defect pyrochlore W2CsO6, biaxial ε∥ = -1%, (001) plane; PBE; density: 7.047 g/cm³; mean distance to the nearest neighbour: 2.086 Å; shortest distance from Cs to its first shell of neighbours: 3.253 Å; longest distance from Cs to its first shell of neighbours: 3.311 Å; strain normal to the (001) plane: 0.701 %
BAlAsBi [P3m1, no. 156]; PBEsol; density: 6.630 g/cm³; mean distance to the nearest neighbour: 2.278 Å; lattice constant a: 3.339 Å; lattice constant c: 8.345 Å; mean distance from the Bi site to its 4 nearest neighbours: 3.088 Å
Pt7Li [Fm-3m, no. 225], +0.8% [110] uniaxial strain; r2SCAN; density: 19.16 g/cm³; mean distance to the nearest neighbour: 2.754 Å; shortest distance from Li to its first shell of neighbours: 2.754 Å; longest distance from Li to its first shell of neighbours: 2.780 Å; mean transverse strain: -0.269 %
NbTaP2 [P-6, no. 174]; PBEsol; density: 7.906 g/cm³; mean distance to the nearest neighbour: 2.426 Å; lattice constant a: 6.126 Å; lattice constant c: 6.511 Å; mean distance from the P site to its 5 nearest neighbours: 2.477 Å
GaIn2YSb4 [Pmm2, no. 25]; PBE; density: 6.513 g/cm³; mean distance to the nearest neighbour: 3.008 Å; lattice constant a: 4.471 Å; lattice constant b: 5.596 Å; lattice constant c: 8.920 Å; mean distance from the Sb site to its 6 nearest neighbours: 3.124 Å
MgY2P2Br2 [R3m, no. 160]; r2SCAN; density: 3.503 g/cm³; mean distance to the nearest neighbour: 2.623 Å; lattice constant a: 8.204 Å; lattice constant c: 20.68 Å; mean distance from the Mg site to its first shell of neighbours: 2.484 Å
In3P2Sb [I-4m2, no. 119]; PBEsol; density: 5.175 g/cm³; mean distance to the nearest neighbour: 2.609 Å; lattice constant a: 4.310 Å; lattice constant c: 18.24 Å; mean distance from the P site to its 4 nearest neighbours: 2.577 Å
SbAlP2 [R3m, no. 160]; PBE; density: 3.268 g/cm³; mean distance to the nearest neighbour: 2.440 Å; lattice constant a: 3.879 Å; lattice constant c: 24.64 Å; mean distance from the Sb site to its 4 nearest neighbours: 2.909 Å
Co2Pd [P63/mmc, no. 194]; PBEsol; density: 10.16 g/cm³; mean distance to the nearest neighbour: 2.417 Å; lattice constant a: 4.117 Å; lattice constant c: 4.995 Å; mean distance from the Co site to its first shell of neighbours: 2.618 Å
B6N5Sb [Cm, no. 8]; rev-vdW-DF2; density: 2.867 g/cm³; mean distance to the nearest neighbour: 1.521 Å; lattice constant a: 13.14 Å; lattice constant b: 2.551 Å; lattice constant c: 9.955 Å; β of the conventional cell: 117.0 °
H4NiO2Cl2 [C2/m, no. 12]; PBE; density: 2.429 g/cm³; mean distance to the nearest neighbour: 1.380 Å; lattice constant c: 3.541 Å; β of the conventional cell: 103.0 °; mean distance from the Ni site to its 2 nearest neighbours: 2.038 Å [experimental value: density = 2.585 g/cm³ (X-ray density)]
PtRhW6 [P4/mmm, no. 123]; PBEsol; density: 19.06 g/cm³; mean distance to the nearest neighbour: 2.777 Å; lattice constant a: 3.937 Å; lattice constant c: 7.876 Å; mean distance from the Rh site to its 12 nearest neighbours: 2.778 Å
perovskite FeTiO3 [Pnma, no. 62]; PBEsol; density: 5.135 g/cm³; mean distance to the nearest neighbour: 1.968 Å; lattice constant a: 5.199 Å; lattice constant b: 7.406 Å; lattice constant c: 5.096 Å; shortest distance from Fe to another atom: 1.999 Å [experimental value: FeTiO3 (ilmenite, R-3): density = 4.8 g/cm³ (specific gravity)]
AlGa2N3 [P3m1, no. 156]; LDA; density: 5.328 g/cm³; mean distance to the nearest neighbour: 1.904 Å; lattice constant a: 3.129 Å; lattice constant c: 7.661 Å; mean distance from the N site to its 4 nearest neighbours: 1.916 Å
Mo2TaS3Se3 [P3m1, no. 156]; PBE+D3(BJ); density: 6.954 g/cm³; mean distance to the nearest neighbour: 2.465 Å; lattice constant a: 3.270 Å; lattice constant c: 18.20 Å; mean distance from the Ta site to its 6 nearest neighbours: 2.511 Å
Cd5MgS5Se [P31m]; r2SCAN; density: 4.484 g/cm³; mean distance to the nearest neighbour: 2.516 Å; lattice constant a: 7.215 Å; lattice constant c: 6.783 Å; mean distance from the Mg site to its 4 nearest neighbours: 2.491 Å
CrVO4 (chromium orthovanadate) [Cmmm, no. 65], initialized in the P2/m phase; PBE; density: 4.707 g/cm³; mean distance to the nearest neighbour: 1.915 Å; lattice constant a: 6.359 Å; lattice constant b: 6.431 Å; lattice constant c: 2.880 Å; shortest distance from Cr to another atom: 1.919 Å
InAgO [Cmme]; PBEsol; density: 7.352 g/cm³; mean distance to the nearest neighbour: 2.150 Å; lattice constant a: 6.761 Å; lattice constant b: 8.662 Å; lattice constant c: 3.683 Å; mean distance from the Ag site to its 2 nearest neighbours: 2.103 Å
ZrSiC2 [P3m1, no. 156]; PBEsol; density: 4.520 g/cm³; mean distance to the nearest neighbour: 1.980 Å; lattice constant a: 3.316 Å; lattice constant c: 11.06 Å; mean distance from the Zr site to its 4 nearest neighbours: 2.133 Å
ScLi [P4/nmm, no. 129], 50% unlike-species pairs, P4/nmm ordering; PBEsol; density: 2.075 g/cm³; mean distance to the nearest neighbour: 2.922 Å; lattice constant a: 3.356 Å; lattice constant c: 14.75 Å
anatase-type stannic oxide [I41/amd, no. 141]; PBE; density: 5.863 g/cm³; mean distance to the nearest neighbour: 2.087 Å; lattice constant a: 4.056 Å; mean distance from the Sn site to its 6 nearest neighbours: 2.092 Å [experimental value: SnO2 (rutile, P42/mnm): density = 6.85 g/cm³]
VP2 (vanadium diphosphide) [P6/mmm, no. 191]; PBE; density: 4.749 g/cm³; mean distance to the nearest neighbour: 2.477 Å; lattice constant a: 4.280 Å; lattice constant c: 2.488 Å; mean distance from the P site to its 3 nearest neighbours: 2.471 Å [experimental value: VP2 (C2/m): density = 4.557 g/cm³ (X-ray)]
Pt3Zn3Ga2 [Pmm2]; PBEsol; density: 13.17 g/cm³; mean distance to the nearest neighbour: 2.635 Å; lattice constant a: 4.132 Å; lattice constant b: 5.618 Å; lattice constant c: 5.002 Å; mean distance from the Ga site to its first shell of neighbours: 2.736 Å
TaSbSe5 [I4mm], at 20 GPa; PBEsol; density: 7.167 g/cm³; mean distance to the nearest neighbour: 2.391 Å; mean distance from the Se site to its 2 nearest neighbours: 2.485 Å